compound  symmetry  functional  remark  calculated band gap [eV]
In<sub>6</sub>NAs<sub>5</sub>  P3m1, trigonal  B3LYP  doubtful: the run may have ended in a false, metastable or unconverged electronic or spin state  0.44